Relaxed structures from a DFT study of an As vacancy near the interface of Al2O3 on In0.5Ga0.5As(110)

They can include metastable forms and reference structures, such as a clean host or a free molecule. Learned potentials proposed many of the starting structures, and made any amorphous part.

A periodic cell (Al60As53Ga30H4In24O90, charge -2, net moment 1 μB), relaxed in r2SCAN:
261
Lattice="11.849 0 0 0 12.4576 0 0.4713 -0.3127 30.4117" pbc="T T T"
As 1.558 8.254 0.21
As 7.331 8.265 0.201
As 1.575 0.009 0.335
As 1.558 4.142 0.25
As 7.766 4.161 0.461
Ga 3.018 6.202 0.549
Ga 9.022 1.928 0.702
Ga 8.865 6.457 0.697
Ga 8.901 10.04 0.751
As 7.678 12.301 0.819
Ga 2.663 10.318 0.856
Ga 2.685 2.119 0.955
H 8.472 12.306 2.109
In 0.179 4.145 2.514
In 6.051 4.19 2.548
In 0.22 8.241 2.489
In 6.005 8.218 2.499
In 0.109 12.376 2.542
As 4.359 6.182 2.639
As 10.383 6.216 2.603
As 4.348 10.272 2.619
As 10.425 2.05 2.678
As 4.385 2.143 2.695
As 10.378 10.26 2.682
In 5.777 12.421 2.735
As 7.544 8.245 4.637
As 1.683 -0.039 4.654
As 7.514 -0.027 4.715
Ga 8.925 2.039 4.697
As 7.579 4.129 4.675
Ga 8.973 6.202 4.685
As 1.694 8.236 4.657
Ga 3.021 10.325 4.727
Ga 8.899 10.329 4.709
Ga 3.005 2.089 4.803
As 1.61 4.139 4.766
Ga 3.074 6.16 4.764
In 11.916 -0.032 6.734
As 10.308 2.031 6.731
As 10.329 6.184 6.74
In 11.913 8.265 6.726
As 4.436 10.349 6.735
As 10.315 10.348 6.715
In 5.944 0.037 6.848
In 5.953 4.128 6.791
In 5.951 8.199 6.764
As 4.282 2.091 6.912
As 4.29 6.156 6.893
In 11.935 4.093 6.98
As 1.655 -0.087 8.808
As 7.628 -0.009 8.847
As 7.643 4.116 8.8
As 7.638 8.259 8.779
As 1.663 8.352 8.79
Ga 3.038 10.357 8.771
Ga 8.96 10.356 8.789
Ga 9.039 2.044 8.877
Ga 9.035 6.197 8.864
Ga 2.768 2.103 9.002
Ga 2.773 6.152 8.982
In 1.049 4.168 9.852
As 10.563 2.316 10.793
As 10.588 5.966 10.774
As 4.476 6.228 10.814
In 11.885 8.243 10.846
As 4.47 10.35 10.784
As 10.33 10.366 10.842
In 6.034 -0.019 10.925
In 11.869 0.048 10.858
As 4.441 2.036 10.898
In 6.03 4.126 10.871
In 6.066 8.275 10.867
As 1.738 4.113 12.655
Ga 9.081 2.088 12.788
Ga 9.115 6.145 12.808
Ga 3.116 6.158 12.835
Ga 3.126 10.348 12.83
Ga 8.913 10.375 12.84
As 1.755 -0.042 12.878
As 7.687 8.215 12.924
As 1.756 8.265 12.862
As 7.646 0.046 12.984
Ga 3.112 2.072 12.974
As 7.645 4.133 12.957
In 11.873 -0.077 14.823
In 0.245 4.126 14.83
As 10.293 10.316 14.845
As 4.613 10.416 14.821
As 10.477 2.091 14.867
As 10.478 6.197 14.93
In 11.993 8.358 14.918
In 5.999 4.102 15.031
As 4.376 6.179 14.959
In 6.026 8.216 14.975
As 4.456 2.01 15.13
In 6.277 0.028 15.266
Ga 2.626 6.472 16.669
Ga 3.095 10.359 16.716
As 1.616 -0.081 16.912
As 7.904 3.901 16.918
Ga 9.043 6.069 16.916
Ga 8.958 10.294 16.901
Ga 2.812 2.038 16.985
Ga 9.52 1.893 17.124
As 7.589 8.089 17.134
As 1.446 8.533 17.141
As 1.481 4.263 17.229
As 7.855 0.029 17.424
H 4.061 10.531 17.972
H 7.211 3.994 18.265
O 3.592 6.609 18.322
O 10.351 9.951 18.285
O 10.774 2.737 18.395
O 9.984 5.508 18.823
O 3.422 1.424 18.901
Al 11.304 4.349 18.973
O 10.447 0.408 19.131
O 4.999 4.037 19.135
Al 11.011 11.298 19.203
Al 2.121 0.124 19.267
Al 3.795 5.249 19.385
Al 3.873 7.815 19.569
Al 7.059 8.411 19.586
O 5.175 8.993 19.561
Al 9.756 9.068 19.716
O 8.062 9.841 19.677
O 0.817 11.145 19.732
Al 11.157 1.773 19.934
O 8.781 7.627 19.871
Al 4.042 2.651 19.987
O 6.289 11.538 20.055
O 2.794 4.043 20.226
Al 9.027 5.989 20.225
O 1.112 1.337 20.26
Al 4.872 10.588 20.295
O 3.22 11.265 20.256
O 5.957 2.272 20.419
Al 6.261 3.988 20.386
O 0.779 5.707 20.444
O 2.332 8.35 20.372
O 7.368 5.357 20.53
O 4.531 6.463 20.517
Al 1.914 10.09 20.542
O 10.952 3.578 20.678
O 11.306 8.504 20.676
Al 8.134 11.171 20.75
Al 6.336 0.644 20.751
O 10.08 10.688 20.772
Al 0.825 7.381 20.917
O 8.061 0.492 21.124
O 6.707 7.919 21.374
Al 1.688 4.593 21.488
Al 5.952 6.294 21.595
O 10.69 1.199 21.717
O 3.561 2.119 21.682
Al 1.865 1.76 21.783
O 5.468 4.47 21.919
O 9.854 5.899 21.856
Al 11.194 9.915 21.972
O 5.264 0.387 22.076
O 4.991 10.16 22.085
Al 9.026 1.383 22.238
Al 10.247 4.163 22.209
O 1.204 9.941 22.159
O 7.773 10.455 22.384
O 1.146 3.176 22.516
Al 6.467 9.228 22.527
O 8.762 3.121 22.603
O 2.642 5.404 22.734
O 0.588 7.07 22.736
O 1.43 0.479 22.963
Al 4.839 1.944 22.996
Al 10.642 7.122 22.994
Al 11.483 0.397 23.066
O 5.213 6.568 23.169
O 10.428 8.851 23.181
Al 4.771 11.575 23.225
Al 4.343 5 23.339
O 11.048 11.215 23.295
O 8.951 0.412 23.723
O 11.142 4.358 23.715
Al 1.979 9.636 23.72
O 2.907 8.154 23.83
O 6.466 1.941 23.895
Al 1.977 6.592 23.923
Al 7.968 11.355 23.936
Al 7.613 3.277 24.107
O 4.293 3.391 24.054
O 3.225 10.863 24.139
O 4.102 0.705 24.157
O 6.15 8.716 24.168
O 6.27 11.658 24.186
Al 0.478 2.971 24.299
O 11.202 1.525 24.389
Al 4.544 7.626 24.4
Al 2.357 0.549 24.491
O 10.134 6.685 24.621
Al 10.725 10.01 24.592
O 6.941 4.732 24.654
O 3.617 6.005 24.918
O 0.707 9.652 24.912
O 2.076 2.224 24.963
O 8.868 10.244 24.952
Al 9.52 1.253 25.241
Al 6.008 0.63 25.284
Al 11.241 5.312 25.262
O 8.837 2.897 25.351
O 0.919 6.371 25.4
Al 3.706 2.774 25.588
O 12.096 3.818 25.859
Al 6.569 8.5 25.889
O 2.062 -0.215 26.045
O 7.727 0.45 25.973
Al 3.339 11.018 25.978
O 7.539 7 26.065
O 4.836 8.161 26.119
Al 9.291 7.018 26.161
O 5.022 1.782 26.341
Al 6.866 5.298 26.284
O 4.952 11.46 26.303
O 10.782 10.307 26.36
O 2.998 3.971 26.75
Al 3.79 5.594 26.652
O 10.214 5.632 26.768
O 2.534 9.696 26.821
Al 0.661 9.931 26.769
Al 8.997 10.088 26.784
O 10.098 1.403 26.893
O 7.148 9.809 26.918
O 5.387 5.423 27.076
Al 1.188 6.802 27.149
Al 8.998 3.037 27.159
Al 1.322 3.65 27.26
O 9.465 8.36 27.287
O 2.908 6.951 27.434
O 7.75 4.302 27.479
Al 3.751 8.551 27.513
O 12.153 8.263 27.581
Al 7.936 0.331 27.74
Al 5.773 10.725 27.693
O 0.953 1.958 27.831
Al 1.766 0.294 27.85
O 0.751 5.253 27.955
O 0.505 11.429 27.963
O 9.089 11.452 27.979
Al 4.969 1.201 28.096
O 3.411 0.516 28.241
O 6.294 -0.132 28.304
Al 11.092 1.837 28.27
O 8.046 1.985 28.277
O 10.413 3.491 28.321
Al 10.864 5.195 28.37
O 4.754 9.568 28.468
Al 10.673 8.241 28.64
Al 10.732 11.465 28.811
Al 6.959 3.321 28.86
O 5.432 2.58 29.007
O 10.508 6.595 29.356
O 10.701 0.682 29.512
O 10.576 9.799 29.503
H 4.547 5.88 29.796

A periodic cell (Al60As53Ga30H4In24O90, charge -1), relaxed in r2SCAN:
261
Lattice="11.849 0 0 0 12.4576 0 0.4713 -0.3127 30.4117" pbc="T T T"
As 1.574 8.21 0.208
As 7.334 8.236 0.214
As 1.557 4.118 0.275
As 1.586 12.422 0.33
As 7.778 4.14 0.455
Ga 3.033 6.163 0.562
Ga 9.039 1.906 0.677
Ga 8.88 6.436 0.698
Ga 8.905 10.017 0.748
Ga 2.679 10.274 0.845
As 7.695 12.277 0.812
Ga 2.688 2.085 0.929
H 8.494 12.291 2.098
In 0.198 4.111 2.546
In 6.067 4.166 2.533
In 0.243 8.201 2.483
In 6.029 8.171 2.517
In 0.111 12.339 2.521
As 10.403 6.183 2.605
As 4.366 10.225 2.611
As 10.436 2.018 2.664
As 4.406 2.109 2.656
As 4.366 6.146 2.664
As 10.396 10.215 2.673
In 5.784 12.377 2.706
As 1.7 12.378 4.628
Ga 8.936 2.001 4.669
Ga 2.99 2.058 4.723
As 7.606 4.1 4.656
Ga 9.028 6.154 4.698
As 1.71 8.196 4.661
As 7.571 8.187 4.661
Ga 3.035 10.282 4.706
Ga 8.925 10.271 4.693
As 7.549 12.375 4.665
As 1.601 4.096 4.826
Ga 3.08 6.108 4.786
In 11.903 -0.05 6.666
As 4.432 2.049 6.746
As 10.306 2.006 6.7
As 10.416 6.078 6.747
In 11.923 8.215 6.718
As 4.445 10.323 6.724
As 10.336 10.308 6.712
In 6.04 -0.059 6.797
In 6.017 4.171 6.776
In 5.947 8.162 6.764
As 4.274 6.12 6.938
In 0.188 3.947 7.155
As 1.631 -0.088 8.783
As 7.645 -0.009 8.849
Ga 3.208 1.72 8.81
Ga 9.065 2.035 8.845
As 7.684 4.12 8.792
Ga 9.046 6.219 8.798
As 1.678 8.329 8.787
As 7.65 8.271 8.766
Ga 3.063 10.333 8.76
Ga 8.984 10.36 8.779
Ga 2.787 6.107 9.088
In 0.704 4.444 10.048
As 10.549 2.344 10.801
As 10.512 6.143 10.79
As 4.477 10.365 10.781
As 10.345 10.434 10.836
In 6.035 -0.003 10.91
In 11.894 0.112 10.889
As 4.436 2.103 10.878
In 6.079 4.183 10.851
As 4.512 6.26 10.86
In 6.102 8.304 10.866
In 11.929 8.35 10.856
As 1.727 4.139 12.676
Ga 9.084 2.113 12.815
Ga 3.148 10.352 12.839
Ga 8.925 10.414 12.841
As 1.76 -0.043 12.893
Ga 3.136 6.172 12.867
Ga 9.098 6.17 12.871
As 1.77 8.28 12.88
As 7.702 8.253 12.93
As 7.634 0.08 12.976
Ga 3.067 2.078 12.975
As 7.644 4.148 12.966
In 11.872 -0.057 14.847
As 10.289 10.344 14.85
As 4.626 10.433 14.82
As 10.472 2.107 14.89
In 0.241 4.138 14.861
In 11.988 8.386 14.927
As 4.385 6.199 14.982
As 10.484 6.216 14.955
In 6.037 8.236 14.982
As 4.451 2.036 15.106
In 6.005 4.122 15.05
In 6.272 0.055 15.267
Ga 2.621 6.485 16.68
Ga 3.102 10.371 16.712
As 1.634 -0.067 16.904
As 7.91 3.908 16.927
Ga 9.043 6.078 16.946
Ga 8.944 10.309 16.909
Ga 2.812 2.057 16.986
As 7.587 8.102 17.139
As 1.447 8.554 17.139
Ga 9.54 1.894 17.169
As 1.483 4.278 17.233
As 7.843 0.046 17.422
H 4.073 10.542 17.959
H 7.186 4.019 18.254
O 3.579 6.621 18.333
O 10.339 9.971 18.281
O 10.79 2.776 18.408
O 9.981 5.53 18.829
O 3.414 1.441 18.889
Al 11.318 4.389 19.014
O 10.452 0.438 19.095
O 4.995 4.048 19.136
Al 10.996 11.318 19.206
Al 2.113 0.134 19.267
Al 3.797 5.262 19.395
Al 3.864 7.826 19.579
Al 7.047 8.426 19.594
O 5.164 9.006 19.563
Al 9.746 9.08 19.713
O 8.054 9.855 19.676
O 0.806 11.161 19.721
Al 11.156 1.792 19.939
O 8.767 7.64 19.865
Al 4.034 2.662 19.985
O 6.279 11.548 20.054
O 2.784 4.058 20.221
Al 9.015 6.004 20.231
O 3.208 11.269 20.245
O 1.109 1.349 20.257
Al 4.862 10.599 20.303
O 5.948 2.28 20.415
Al 6.254 3.995 20.392
O 0.744 5.7 20.424
O 2.312 8.354 20.366
O 7.36 5.365 20.53
O 4.529 6.476 20.522
Al 1.897 10.097 20.535
O 10.94 3.588 20.695
O 11.293 8.515 20.666
Al 6.326 0.653 20.752
O 10.073 10.707 20.768
Al 8.12 11.178 20.758
Al 0.803 7.381 20.907
O 8.053 0.501 21.117
O 6.699 7.929 21.377
Al 1.673 4.598 21.485
Al 5.947 6.302 21.601
O 10.68 1.196 21.705
O 3.553 2.127 21.675
Al 1.859 1.766 21.785
O 5.458 4.479 21.919
O 9.838 5.91 21.858
Al 11.181 9.924 21.972
O 5.253 0.394 22.075
O 4.98 10.168 22.087
Al 9.018 1.388 22.235
Al 10.227 4.174 22.218
O 1.19 9.95 22.152
O 7.762 10.463 22.389
O 1.139 3.182 22.515
Al 6.456 9.237 22.533
O 8.75 3.125 22.603
O 2.63 5.415 22.723
O 0.574 7.069 22.724
O 1.421 0.482 22.959
Al 4.827 1.951 22.995
Al 10.63 7.128 22.999
Al 11.473 0.4 23.061
O 5.204 6.574 23.172
O 10.418 8.856 23.178
Al 4.76 11.584 23.229
Al 4.331 5.007 23.339
O 11.036 11.22 23.296
O 8.94 0.417 23.719
O 11.133 4.367 23.714
Al 1.966 9.643 23.715
O 2.895 8.16 23.825
O 6.454 1.946 23.895
Al 1.965 6.598 23.919
Al 7.957 11.362 23.943
O 4.28 3.396 24.049
Al 7.602 3.281 24.109
O 3.21 10.871 24.135
O 4.09 0.712 24.154
O 6.138 8.722 24.171
O 6.257 11.665 24.188
Al 0.468 2.976 24.295
O 11.19 1.532 24.379
Al 4.531 7.633 24.4
Al 2.347 0.549 24.488
O 10.123 6.691 24.624
Al 10.713 10.014 24.594
O 6.931 4.736 24.654
O 3.602 6.008 24.914
O 0.695 9.656 24.909
O 2.063 2.224 24.962
O 8.858 10.248 24.955
Al 9.513 1.257 25.237
Al 6.004 0.641 25.28
O 8.828 2.899 25.35
Al 11.231 5.317 25.263
O 0.908 6.375 25.397
Al 3.696 2.774 25.584
O 12.084 3.82 25.856
Al 6.557 8.501 25.892
O 2.053 -0.214 26.044
O 7.72 0.45 25.97
Al 3.326 11.014 25.975
O 7.528 7.002 26.068
O 4.823 8.163 26.12
Al 9.28 7.019 26.165
O 5.013 1.783 26.341
Al 6.855 5.3 26.285
O 4.936 11.454 26.307
O 10.771 10.302 26.364
Al 3.781 5.595 26.647
O 2.99 3.971 26.745
O 10.208 5.635 26.77
O 2.521 9.694 26.822
Al 0.651 9.929 26.768
Al 8.985 10.085 26.787
O 10.093 1.403 26.888
O 7.137 9.808 26.922
O 5.376 5.425 27.076
Al 1.18 6.8 27.148
Al 8.989 3.036 27.157
Al 1.315 3.649 27.248
O 9.453 8.358 27.294
O 2.9 6.949 27.435
O 7.74 4.3 27.48
Al 3.74 8.551 27.514
O 12.146 8.26 27.584
Al 7.923 0.328 27.737
Al 5.758 10.722 27.696
Al 1.757 0.298 27.837
O 0.947 1.961 27.83
O 0.747 5.248 27.955
O 0.494 11.434 27.962
O 9.08 11.452 27.981
Al 4.959 1.201 28.095
O 3.396 0.526 28.249
O 6.282 -0.134 28.304
Al 11.086 1.838 28.262
O 8.039 1.982 28.274
O 10.404 3.49 28.321
Al 10.86 5.192 28.368
O 4.741 9.565 28.477
Al 10.666 8.236 28.639
Al 10.723 11.462 28.807
Al 6.951 3.317 28.857
O 5.426 2.576 29.012
O 10.507 6.589 29.362
O 10.695 0.686 29.512
O 10.572 9.794 29.505
H 4.578 5.833 29.826

A periodic cell (Al60As53Ga30H4In24O90, charge -1), relaxed in r2SCAN:
261
Lattice="11.849 0 0 0 12.4576 0 0.4713 -0.3127 30.4117" pbc="T T T"
As 1.611 8.253 0.202
As 7.36 8.263 0.213
As 1.624 0 0.325
As 1.554 4.144 0.332
As 7.799 4.155 0.448
Ga 3.045 6.184 0.538
Ga 9.062 1.926 0.698
Ga 8.895 6.452 0.699
Ga 8.928 10.044 0.758
Ga 2.722 10.315 0.841
As 7.71 12.306 0.838
Ga 2.713 2.116 0.958
H 8.512 12.308 2.123
In 6.09 4.174 2.527
In 0.268 8.239 2.469
In 6.041 8.209 2.507
In 0.179 12.371 2.536
In 0.218 4.135 2.617
As 4.397 6.167 2.62
As 10.437 6.216 2.597
As 4.397 10.27 2.623
As 10.479 2.025 2.679
As 4.414 2.142 2.704
As 10.437 10.267 2.667
In 5.821 12.424 2.759
As 7.706 4.101 4.596
As 1.729 8.233 4.649
As 7.65 8.244 4.602
As 1.712 -0.03 4.674
As 7.563 -0.042 4.744
Ga 9.015 2.003 4.705
Ga 3.094 6.151 4.724
Ga 9.061 6.182 4.676
Ga 3.046 10.335 4.707
Ga 8.985 10.327 4.697
Ga 3.023 2.117 4.798
As 1.611 4.147 4.918
In 6.115 4.095 6.665
As 4.553 6.198 6.691
In 0.111 8.192 6.723
In 6.07 8.315 6.691
As 4.412 10.332 6.746
As 10.383 10.306 6.723
As 10.382 1.975 6.762
As 10.379 6.114 6.768
In 0.165 12.362 6.822
In 5.949 -0.006 6.854
As 4.379 2.129 6.857
In 0.136 4.033 7.261
As 7.625 -0.059 8.844
As 1.864 0.026 8.776
Ga 8.995 1.998 8.811
Ga 3.276 3.288 8.84
As 7.645 4.094 8.811
Ga 3.282 5.952 8.785
Ga 8.984 6.197 8.807
As 1.757 8.028 8.765
As 7.643 8.274 8.777
Ga 2.955 10.27 8.767
Ga 9.014 10.329 8.778
In 11.992 4.026 10.334
In 0.171 -0.084 10.741
In 5.944 0.014 10.847
As 4.375 2.136 10.831
As 10.393 6.116 10.845
In 11.968 8.212 10.814
As 4.427 10.341 10.768
As 10.373 10.316 10.828
As 10.383 1.99 10.856
In 6.106 4.106 10.949
As 4.549 6.214 10.871
In 6.07 8.321 10.858
As 1.667 4.126 12.668
Ga 3.069 6.173 12.818
Ga 3.139 10.356 12.844
Ga 8.906 10.375 12.816
As 1.753 -0.048 12.873
Ga 9 2.028 12.918
Ga 3.069 2.087 12.936
Ga 9.033 6.168 12.929
As 7.641 8.236 12.944
As 1.745 8.281 12.879
As 7.549 0.014 12.951
As 7.65 4.114 13.046
In 11.869 -0.094 14.815
As 10.256 10.326 14.835
As 10.464 2.061 14.921
In 12.046 4.124 14.871
As 4.338 6.168 14.944
In 11.948 8.363 14.918
As 4.571 10.404 14.854
As 10.445 6.2 14.979
In 5.986 8.214 14.998
As 4.41 2.015 15.101
In 5.964 4.096 15.097
In 6.224 0.019 15.262
Ga 2.594 6.473 16.665
Ga 3.032 10.345 16.728
As 1.585 -0.08 16.914
Ga 8.915 10.297 16.9
Ga 2.78 2.04 16.98
As 7.892 3.873 16.956
Ga 9.013 6.053 16.972
As 7.557 8.082 17.143
As 1.387 8.518 17.136
Ga 9.542 1.847 17.206
As 1.464 4.268 17.23
As 7.805 0.024 17.412
H 3.994 10.487 17.983
H 7.207 3.972 18.308
O 3.564 6.63 18.313
O 10.318 9.981 18.272
O 10.781 2.789 18.418
O 9.961 5.534 18.834
O 3.393 1.443 18.885
Al 11.31 4.405 19.026
O 10.438 0.455 19.072
O 4.973 4.055 19.123
Al 10.98 11.33 19.191
Al 2.097 0.139 19.269
Al 3.777 5.272 19.381
Al 3.848 7.836 19.562
Al 7.031 8.433 19.592
O 5.149 9.016 19.563
Al 9.73 9.093 19.707
O 8.037 9.864 19.669
O 0.785 11.167 19.725
Al 11.145 1.802 19.94
O 8.754 7.651 19.864
Al 4.015 2.671 19.976
O 6.26 11.555 20.056
O 2.763 4.068 20.212
Al 8.995 6.016 20.234
O 1.094 1.354 20.258
Al 4.845 10.605 20.308
O 3.191 11.279 20.251
O 5.929 2.288 20.404
Al 6.236 4.005 20.377
O 0.72 5.705 20.41
O 2.295 8.361 20.351
O 7.34 5.378 20.526
O 4.51 6.486 20.508
Al 1.881 10.104 20.534
Al 6.309 0.663 20.748
O 10.932 3.598 20.702
O 11.278 8.528 20.658
O 10.058 10.721 20.757
Al 8.1 11.187 20.752
Al 0.785 7.389 20.893
O 8.037 0.512 21.11
O 6.683 7.937 21.373
Al 1.654 4.606 21.478
Al 5.927 6.311 21.591
O 10.664 1.197 21.694
O 3.54 2.138 21.669
Al 1.848 1.774 21.783
O 5.437 4.488 21.905
O 9.82 5.921 21.858
Al 11.169 9.937 21.963
O 5.239 0.404 22.073
O 4.967 10.177 22.09
Al 9.003 1.396 22.23
Al 10.21 4.186 22.219
O 1.179 9.956 22.151
O 7.751 10.47 22.384
O 1.127 3.191 22.512
Al 6.444 9.243 22.531
O 8.739 3.133 22.599
O 2.614 5.426 22.713
O 0.56 7.074 22.711
O 1.409 0.492 22.957
Al 4.816 1.963 22.991
Al 10.617 7.139 22.995
Al 11.461 0.411 23.055
O 5.187 6.584 23.163
O 10.408 8.868 23.172
Al 4.749 11.595 23.23
Al 4.314 5.017 23.328
O 11.025 11.23 23.289
O 8.93 0.426 23.714
O 11.121 4.38 23.709
Al 1.957 9.655 23.713
O 2.883 8.171 23.819
O 6.445 1.956 23.89
Al 1.953 6.609 23.911
Al 7.949 11.369 23.938
O 4.269 3.408 24.043
Al 7.593 3.291 24.106
O 3.201 10.883 24.135
O 4.078 0.727 24.154
O 6.129 8.728 24.169
O 6.25 11.677 24.184
Al 0.455 2.987 24.289
O 11.177 1.545 24.371
Al 4.52 7.641 24.396
Al 2.335 0.562 24.487
O 6.93 4.75 24.646
O 10.113 6.705 24.621
Al 10.707 10.025 24.59
O 3.588 6.018 24.906
O 0.687 9.667 24.907
O 2.053 2.237 24.96
O 8.852 10.258 24.951
Al 9.501 1.265 25.235
Al 5.998 0.651 25.279
O 8.819 2.909 25.346
Al 11.22 5.331 25.258
O 0.897 6.388 25.39
Al 3.691 2.783 25.579
O 12.071 3.832 25.848
Al 6.548 8.511 25.89
O 2.041 -0.202 26.041
O 7.717 0.46 25.967
Al 3.319 11.031 25.975
O 7.522 7.015 26.068
O 4.813 8.174 26.116
Al 9.273 7.034 26.165
O 5.014 1.801 26.336
Al 6.851 5.311 26.278
O 4.932 11.471 26.3
O 10.766 10.32 26.36
Al 3.773 5.607 26.64
O 2.984 3.982 26.739
O 10.205 5.652 26.769
O 2.514 9.71 26.819
Al 0.645 9.944 26.767
Al 8.98 10.1 26.785
O 10.09 1.414 26.884
O 7.13 9.822 26.916
O 5.368 5.436 27.062
Al 1.172 6.811 27.143
Al 8.985 3.049 27.152
Al 1.307 3.66 27.232
O 9.448 8.374 27.292
O 2.891 6.961 27.426
O 7.735 4.313 27.475
Al 3.73 8.564 27.512
O 12.141 8.273 27.581
Al 7.92 0.341 27.736
Al 5.754 10.738 27.69
Al 1.753 0.314 27.838
O 0.943 1.98 27.831
O 0.747 5.255 27.95
O 0.49 11.45 27.963
O 9.075 11.465 27.982
Al 4.958 1.22 28.092
O 3.396 0.545 28.229
O 6.278 -0.119 28.299
Al 11.081 1.852 28.26
O 8.038 1.994 28.271
O 10.4 3.504 28.313
Al 10.858 5.205 28.365
O 4.736 9.58 28.469
Al 10.661 8.252 28.638
Al 10.72 11.479 28.808
Al 6.955 3.33 28.858
O 5.428 2.591 29.014
O 10.515 6.604 29.359
O 10.696 0.702 29.514
O 10.576 9.811 29.503
H 4.553 5.831 29.769
